Computed values

When a complex of P incorporated on the N sublattice and Fe incorporated on the Ga sublattice in wurtzite GaN (charge +1, spin 2, about C3v symmetry, nucleus: Fe with 3 N at 1.91 Å and 1 P at 2.22 Å, part of the defect and with the most spin) is calculated with HSE (remark: transition-metal guests' couplings missed their lab check; may be spin-contaminated; the orbital term is left out, and may be large), the isotropic component of the ⁵⁷Fe A tensor is -10.7 MHz and the ⁵⁷Fe dipolar hyperfine parameter A<sub>dip</sub> (A∥ = A<sub>iso</sub> + 2A_dip) is -3.02 MHz.